beta-lutetium pyrosilicate by PBE -> ΔHf -3.19 eV/atom